DFT results

[DFT (PBEsol)] diamond cubic silicon, substitutional bromine, charge +2, 1 unpaired electron (remark: from a small supercell, whose images affect the defect strongly): Br self-force constant along the softest principal axis = 1.9 eV/Å², intermediate principal value of the onsite force-constant tensor Φ_ii of the bromine atom = 1.9 eV/Å², on-site spring constant k_max of bromine in the direction of greatest stiffness = 2.5 eV/Å²
[hybrid DFT (HSE06)] ZnInGaO4 in R3m, Br on O's site, ordered model, (1 Ga + 3 Zn)-coordinated O site, charge +1 (remark: its small supercell probably lowers the symmetry): Br self-force constant along the softest principal axis = 8.4 eV/Å², intermediate principal value of the onsite force-constant tensor Φ_ii of the bromine atom = 10.0 eV/Å², on-site spring constant k_max of bromine in the direction of greatest stiffness = 10.1 eV/Å²